DFT results

HSE06 hybrid DFT gives Zn3Sb4O6F6 (space group I-43m) an ε_inf of 3.31, an index of refraction (n) of 1.82, a birefringence Δn of 0.000, an optical reflectivity at photon energies below Eg of 0.084 and an electronic polarizability of 28.3 Å³ per formula unit. HSE06 + SOC predicts that electrons in Zn2TeSe (space group P-4m2) has a thermopower S with 1e+18 carriers/cm³ at 600 K of -334 μV K⁻¹, a thermopower S with 1e+19 carriers/cm³ at 600 K of -155 μV K⁻¹ and a thermopower S with 1e+20 carriers/cm³ at 600 K of -54 μV K⁻¹. r2SCAN + SOC gives holes in ZnIn2GeN4 (space group I-42m) (remark: The undoped crystal's own electrons and holes change the coefficient by 10 μV/K or more up to 10¹⁹ per cm³ at 900 K, and the second set's often at heavier doping and lower temperature too. Those values hang on the gap, and on giving electrons and holes the same relaxation time. r2SCAN usually makes a gap too narrow. HSE06 gives these bands a gap of 1.54 eV) a thermopower S with 1e+18 carriers/cm³ at 600 K of 743 μV K⁻¹, a thermopower S with 1e+19 carriers/cm³ at 600 K of 550 μV K⁻¹, a thermopower S with 1e+20 carriers/cm³ at 600 K of 355 μV K⁻¹ and a thermopower S with 1e+21 carriers/cm³ at 600 K of 179 μV K⁻¹. r2SCAN+rVV10 predicts that InGeS3 (space group C2/m) has an average self-force constant of In of 109 N/m, an average self-force constant of Ge of 236 N/m and an average self-force constant of S of 131 N/m.